Calculated properties

Au5Ag6Al3 (space group P3m1) was studied in PBEsol, where its V/N equals 16.5 Å^3/atom.

Within PBEsol, tetragonal PtS (+1% biaxial strain in the (100) plane) is found to have a strain energy of 3.380 meV atom⁻¹ and an average in-plane stress (σxx + σyy)/2 (tensile > 0) of 2.965 GPa.

EuF4Zn (space group Cmcm, #63) was studied in PBE+U, where its enthalpy of formation equals -3.32 eV per atom.

Within LDA, MoO9W2 (space group P4/mmm, #123) (at 8 GPa) is found to have a N(E) within ~0.4 eV of EF of 0.219 states/eV per atom.

HfMo3N6Nb2 (space group P3m1, #156) was studied in PET-MAD-S 1.6 (machine-learned potential), where its frequency of the lowest Γ-point optical mode (negative values denote imaginary frequencies) equals 85.42 cm-1.

Within MACE-MPA-0 (machine-learned potential), Fe3Ni8Pt (space group Pmmm, #47) (-1.5% biaxial strain in the (001) plane) is found to have a V/N of 11.5 Å^3/atom.

Within PBE+D3(BJ), 6H-CdI2 (space group P-3m1, #164) is found to have a calculated band gap Eg of 2.15 eV. As measured, CdI2 (phase not stated) has a band gap of 3.1 eV (bulk).

Within LDA, Fe3InO6 (space group R3, #146) (+3% biaxial strain in the (0001) plane) is found to have a largest local spin magnetic moment μ_spin of 3.820 Bohr magnetons.

Within vdW-DF-C09, CoSe (space group P6_3/mmc, #194) (at 2 GPa) is found to have a calculated band gap Eg of 0.00 eV.

Within PBEsol, a two-dimensional crystal of CuO (on the lattice of SnO) is found to have a N(E) within ~0.2 eV of EF of 0.433 states/eV per atom.

Within PBEsol, Ir2TaV (space group P4/mmm, #123) is found to have a calculated band gap Eg of 0.00 eV.

Within MACE-MPA-0 (machine-learned potential), AgCo2Cu3Sn2 (space group Amm2, #38) is found to have a V/N of 14.6 Å^3/atom.

A-site-ordered perovskite CaCu3O12Ru4 was studied in PBEsol (remark: doubtful: it includes the strain energy of another functional's geometry), where its enthalpy of formation equals -1.12 eV per atom.

SnSi2Ge3 (space group I-4m2) (+2.4% shear strain between [100] and [001]) was studied in GFN1-xTB (tight binding), where its strain energy equals 1.588 meV atom⁻¹ and its shear stress τ equals 0.872 GPa.

TiTa2NbC4 (space group C2/m) was studied in r2SCAN, where its enthalpy of formation equals -0.84 eV per atom.

Within PBEsol, GaB2N2As (space group P3m1) is found to have an enthalpy of formation of -0.13 eV per atom.